Calculated properties

- melt-quenched amorphous AlHfScOxNy (Al:Hf:Sc = 50:39:11, O:N = 53:47): r2SCAN+rVV10 (remark: a learned potential made the glass) density 6.334 g/cm³, Young's modulus 157 GPa, mean coordination of the cations 4.92, mean bond length 2.007 Å, formation energy -2.51 eV/atom